Computed values

LaCoTeO6 (space group P312), La migration by the vacancy mechanism, charge: 3, path: the easiest; HSE06 on a learned potential's paths; migration barrier 2.55 eV
TiNiSi-type MnCoGe(101) slab, terminated by Ge over Mn; DFT (r2SCAN); tensile surface stress averaged over directions 0.0 N/m
Mg5In6Sn(001) slab (space group Immm), terminated by MgIn2 over Mg; DFT (r2SCAN); work function 3.96 eV
Sn2TeSe6(10-1) slab (space group C2/m), terminated by Se over a half layer of Se, Te, a half layer of Se and Sn, from the bulk band edges; hybrid DFT (HSE06); electron affinity 5.27 eV
15R-SiC (space group R3m), interstitial Si; r2SCAN with HSE06 band edges (remark: further charges may be stable); transition level above valence band (+4/+2) 1.19 eV; transition level below conduction band (+4/+2) 1.66 eV; transition level above valence band (+2/0) 2.44 eV; transition level below conduction band (+2/0) 0.42 eV
Sc4Ru3Al(01-12) slab (space group R-3m), terminated by a half layer of Ru over 2 Sc; DFT (r2SCAN); work function 3.72 eV
anti-bixbyite trimagnesium diphosphide, Cu on the Mg site; r2SCAN with HSE06 band edges; unpaired electrons (charge +1) 2; unpaired electrons (charge 0) 1; unpaired electrons (charge -1) 0.00
Sc5Si2Te(110) slab (space group I4/mcm), terminated by 2 Sc over Si; DFT (r2SCAN); work function 2.99 eV
Ba3Al2S6(010) slab (space group C2/c), terminated by Ba over 2 S, from the bulk band edges; hybrid DFT (HSE06); electron affinity 0.34 eV
Y2Mo4O15(011) slab (space group P21/c), terminated by O over 2 O, from the bulk band edges; DFT (r2SCAN); ionization potential 8.14 eV
zircon-type YAsO4 (space group I41/amd), N on O's site, in the growth that favours it most; r2SCAN with HSE06 band edges; formation energy with Fermi level at valence band top (charge +1) 2.03 eV; formation energy with Fermi level at valence band top (charge 0) 3.47 eV; formation energy with Fermi level at valence band top (charge -1) 6.44 eV
double perovskite Ba2CaTeO6, K on the Ba site; r2SCAN with HSE06 band edges (remark: further charges may be stable); zero phonon line (electron capture at charge 0) 4.40 eV; relaxation energy (electron capture at charge 0) 1.30 eV; mean phonon energy (electron capture at charge 0) 54 meV; lower bound on the Huang Rhys factor (electron capture at charge 0) 24.0; classical barrier to nonradiative capture (electron capture at charge 0) 1.84 eV; emission peak if radiative (electron capture at charge 0) 3.10 eV
Nb9Ni4Ge(100) slab (space group I4/mcm), terminated by a half layer of NbGe over Nb; DFT (r2SCAN); outer atoms move out from slab middle (Nb) -0.57 Å; outer atoms move out from slab middle (Ge) -0.10 Å
CuC2S2O6F6 (copper(II) trifluoromethanesulfonate) (space group P-1), (001) slab, terminated by 2 F over F, from the bulk band edges; hybrid DFT (HSE06); electron affinity 4.49 eV
FeB-type hafnium monosilicide, dilute B on the Si site; DFT (r2SCAN); heat of solution at saturation 0.95 eV; change of volume -7.9 Å³ per solute atom
Ca3B2N4 (space group Pnnm), interstitial H; r2SCAN with HSE06 band edges; transition level above valence band (+1/-1) 2.44 eV; transition level below conduction band (+1/-1) 1.13 eV
MnGe2F6(001) slab (space group C2/c), terminated by F over GeF2, from the bulk band edges; hybrid DFT (HSE06); ionization potential 7.19 eV
Nb0.5Ta1.5GaC (space group P63/mmc), random solid solution; DFT (r2SCAN); formation energy -0.59 eV per atom
Ba2Y2O5 (space group C2/m), Ba-on-Y antisite defect; r2SCAN with HSE06 band edges (remark: further charges may be stable); unpaired electrons (charge 0) 1; unpaired electrons (charge -1) 0.00
Mn3Au11(001) slab (space group C2/m), terminated by Au over Au, Mn, Au, Au, Au, Au, Mn, Au, Au, Au and Mn; DFT (r2SCAN); work function 4.85 eV
SnPO3F (stannous monofluorophosphate) (space group P21/c); r2SCAN+rVV10 with HSE06 band edges; p type limit above valence band 1.13 eV
tetragonal WSi2 (space group I4/mmm), dilute Al solute; DFT (r2SCAN) (remark: it replaces Si; with a chemical potential of -0.46 eV for the replaced atom); heat of solution from its element -0.50 eV
Sc5SiSe4(110) slab (space group I4/m), terminated by Se over Sc and Se; DFT (r2SCAN); outer atoms move out from slab middle (Se) 0.11 Å
tetragonal SRO327(001) slab, terminated by O over Sr; DFT (r2SCAN); tensile surface stress averaged over directions 1.2 N/m